DFT results

Task: estimate the MACE-MPA-0 (machine-learned potential) result for Ta3Ti5 (space group R32).
Answer: shear modulus (Hill average) 26.40 GPa, Young's modulus (Hill average) 74.15 GPa, elastic constant C11 164.3 GPa, elastic constant C12 123.2 GPa, elastic constant C13 105.5 GPa and elastic constant C33 163.9 GPa

Q: What does PET-OMat-S (machine-learned potential) give for Co3Se2 (space group Cmcm, No. 63)?
A: The shear modulus (Hill average) is 71.06 GPa, the Young's modulus (Hill average) is 179.9 GPa, the Poisson's ratio (Hill average) is 0.266, the longitudinal speed of sound in a polycrystal is 5.154 km/s, the transverse speed of sound in a polycrystal is 2.911 km/s and the elastic Debye temperature is 407.3 K.